Calculated properties

When a freestanding 1.1-nm-thick (111)-oriented thin film of OsSi (osmium silicide) in Pm-3m (atomic layers: 13, termination: Si on both faces) is calculated with PBEsol on rescaled r2SCAN geometries, the DOS at E$_F$ is 0.325 states/(eV atom).